Calculated properties

| Crystal | Symmetry | Case | Theory | Result | measured |
|---|---|---|---|---|---|
| Sc2In2AlGaN6 | Pmm2 | 1 + 1 superlattice | WC | harmonic mean of the directional hole effective masses 0.476 m_e | - |
| monoclinic palladium bromide (PdBr$_{2}$) | C2/c, No. 15 | - | rev-vdW-DF2 | heat of formation -0.49 eV per atom | PdBr2 (P21/c): formation enthalpy -104.6 kJ/mol, or -0.3614 eV/atom (single crystal, 298 K) |
| MgCdGe2As4 | P2221 | 2 + 2 superlattice | r²SCAN | volume per atom 25.0 Å³/atom | - |
| PbSnSTe | R3m | - | GGA-PBE | volume per atom 30.0 Å³/atom | - |